Calculated properties

formula & case & functional & remark & result \\
\hline
isolated slab with 6 metal-atom layers built from bulk P21/c HfO2 in the (001) orientation & 2×1 cell, bare, doped with 1 N for O and 1 F for O per 53 Å² cell, dopants in the outermost cation layer & one-shot HSE06 on r2SCAN+rVV10 orbitals and geometries & not checked against measurements; the k-mesh can miss a band edge & ionisation energy I for the face near the dopant sites 7.45 eV; energy from the valence band maximum to the vacuum level at the far face 7.97 eV; electron affinity χ on the dopant side 2.51 eV; EEA at the face opposite the dopant side 3.02 eV; theoretical bandgap energy (counting any surface states) 4.94 eV \\
unsupported 6-cation-layer slab model of the rutile (P42/mnm) TiO2 (100) surface & 2×2 lateral cell, per face 1 × 3 O taken out and 1 × 2 N put in their place, per 54 Å² cell & r2SCAN+rVV10 & the same calculation in HSE06 missed its lab check; the k-mesh can miss a band edge & IP (bulk VBM, higher-vacuum-level side) 7.39 eV; ionization energy from the bulk VBM at the surface with the lower vacuum level 7.35 eV \\
a free-standing (100) film of 8 cation layers cut from rock salt (Fm-3m) GaN & 2×2 cell, with 2 H2O taken up on each face per 36 Å² cell & one-shot HSE06 on r2SCAN+rVV10 orbitals and geometries & this method missed its lab check; it may have no barrier to the lower form; sensitive to the arrangement of H; only metastable; the k-mesh can miss a band edge & depth of the bulk valence band maximum below the average of the two surface vacuum levels 1.96 eV \\
a free-standing (0001) film of 7 cation layers cut from wurtzite (P63mc) AlN & 2×2 cell, with 3 × (OH⁻ added on the positive face and H⁺ added on the negative face), doped with 1 Ga for Al per 33 Å² cell, dopants in the middle layers & one-shot HSE06 on r2SCAN+rVV10 orbitals and geometries & not checked against measurements; sensitive to the arrangement of H; the k-mesh can miss a band edge & IP of the P+ surface 6.02 eV; ionisation potential at the negatively polarised face 4.23 eV; χ (P⁺ surface) 2.61 eV; E_vac − E_CBM at the negative polar face 0.82 eV; theoretical bandgap energy (counting any surface states) 3.41 eV \\